Calculated properties

a-In-Ga-O (cation ratio In:Ga = 1:2), Ga atom (bonded to 5 O; 3.94 Å from the defect) at an O vacancy holding one H (charge +1; as H on metal; the missing O was bonded to 2 In and 1 Ga; nearest metals Ga at 1.9 Å, In at 2.7 Å, Ga at 3.0 Å, Ga at 3.2 Å and In at 3.2 Å) by LAK on r²SCAN geometries (remark: such values missed their lab check; a learned potential made the glass) -> quadrupole coupling C_Q of ⁷¹Ga 17.1 MHz